First-principles data

Task: estimate the DFT-LDA result for MnC2N2SeS (Cm) (remark: not the ground state).
Answer: ΔE_f 0.12 eV per atom

Q: What does HSE give for intermetallic CaIrCu (Imma) (remark: doubtful: it includes the strain energy of another functional's geometry)?
A: The ΔE_f is -0.30 eV per atom.

Task: estimate the PET-MAD-S 1.6+D3(BJ) (machine-learned potential) result for Ga7As6N (I-4m2).
Answer: ΔE_f -0.34 eV per atom

Task: estimate the AM05 result for Ga3BP4 (R3m) (remark: doubtful: it includes the strain energy of another functional's geometry).
Answer: ΔE_f -0.23 eV per atom

Q: What does PET-OMat-S (machine-learned potential) give for intermetallic FeGaSn (F-43m) (remark: not the ground state)?
A: The ΔE_f is 0.11 eV per atom.

Q: What does HSE give for Ag2CuPSe4 (I-4)?
A: The ΔE_f is -0.23 eV per atom.

Q: What does DFT-LDA give for HfZrCu2 (P4mm)?
A: The ΔE_f is -0.14 eV per atom.

Q: What does rev-vdW-DF2 give for Hf4TeSe3 (I4mm) (remark: doubtful: it includes the strain energy of another functional's geometry)?
A: The ΔE_f is -0.99 eV per atom.

Q: What does HSE give for intermetallic CaPd2Sn (R-3m)?
A: The ΔE_f is -0.86 eV per atom.

Q: What does DFT-LDA give for hafnium molybdenum nitride (Hf2MoN) (Immm) (remark: doubtful: it includes the strain energy of another functional's geometry)?
A: The ΔE_f is -0.93 eV per atom.

Q: What does rev-vdW-DF2 give for AgLaRu2Ge2 (P4mm)?
A: The ΔE_f is -0.41 eV per atom.

Q: What does rVV10 give for strontium gold fluoride (SrAuF5) (P-1) (remark: doubtful: it includes the strain energy of another functional's geometry)?
A: The ΔE_f is -2.37 eV per atom.

Q: What does optB88-vdW give for VAu (P21/m) (remark: doubtful: it includes the strain energy of another functional's geometry)?
A: The ΔE_f is -0.02 eV per atom.

Q: What does r²SCAN give for AgZnVSO3 (P1)?
A: The ΔE_f is -1.55 eV per atom.

Q: What does SG4 give for calcium iridium germanide (CaIrGe3) (I4mm)?
A: The ΔE_f is -0.56 eV per atom.

Q: What does PET-OMat-S (machine-learned potential) give for Cd5ZnS5Te (Cm)?
A: The ΔE_f is -0.50 eV per atom.

Task: estimate the DFT-LDA result for intermetallic TiRh2Al3 (Pm).
Answer: ΔE_f -0.66 eV per atom

Task: estimate the r2SCAN+D4 result for In2GaAlP4 (P3m1) (remark: doubtful: it includes the strain energy of another functional's geometry).
Answer: ΔE_f -0.45 eV per atom

Task: estimate the HSE result for Sb2AlP2As (P-3m1) (remark: doubtful: it includes the strain energy of another functional's geometry).
Answer: ΔE_f 0.04 eV per atom

Task: estimate the HSE result for Rb5KO2Te (P4/mmm).
Answer: ΔE_f -0.94 eV per atom

Task: estimate the GGA-PBEsol result for magnesium zinc oxide (Mg3ZnO4) (Cmmm).
Answer: ΔE_f -2.47 eV per atom

Q: What does HSE give for rhodium nickel phosphide (RhNiP) (P-62m) (remark: doubtful: it includes the strain energy of another functional's geometry)?
A: The ΔE_f is -0.77 eV per atom.

Task: estimate the MACE-MPA-0 (machine-learned potential) result for CaZnCN (P4/nmm).
Answer: ΔE_f -0.31 eV per atom

Task: estimate the r²SCAN result for intermetallic Ni2Fe3 (Immm) (remark: doubtful: it relaxed to a cell whose proportions differ from the given one's by over 8%).
Answer: ΔE_f -0.05 eV per atom

Q: What does WC give for Tl2PtBr4Cl2 (I4/mmm)?
A: The ΔE_f is -0.95 eV per atom.

Q: What does MS-B86bl give for intermetallic Au6AgPd (Cmmm) (remark: doubtful: it includes the strain energy of another functional's geometry)?
A: The ΔE_f is -0.06 eV per atom.

Task: estimate the HSE result for SrCu2Ga (C2/m).
Answer: ΔE_f -0.27 eV per atom

Task: estimate the r2SCAN+rVV10 result for intermetallic Sc2AgGa (Fm-3m).
Answer: ΔE_f -0.52 eV per atom

Task: estimate the HSE result for Ti3NbCN3 (P4/mmm).
Answer: ΔE_f -1.49 eV per atom

Task: estimate the GGA-PBEsol result for manganese platinum bromide (MnPtBr6) (R-3).
Answer: ΔE_f -0.55 eV per atom

Task: estimate the SevenNet-l3i5 (machine-learned potential) result for intermetallic YScAgIn (F-43m).
Answer: ΔE_f -0.39 eV per atom

Q: What does r²SCAN give for rhodium aluminum bromide (RhAlBr6) (C2) (remark: doubtful: it includes the strain energy of another functional's geometry)?
A: The ΔE_f is -1.06 eV per atom.